First-principles data

Y2Sc5GaN8 in P4/mmm (-1% isotropic strain within the (001) plane) was studied in HSE06, where its theoretical band gap equals 1.11 eV.